DFT results

cubic BN, chromium-for-boron substitution, charge -1, spin 2, about Cs symmetry, nucleus: B with 4 N at 1.50 to 1.59 Å, 2.59 Å from the atom with the most spin
functional: r²SCAN on HSE06 geometries
remark: the sign means little, as η is near 1
CQ(¹¹B): -0.54 MHz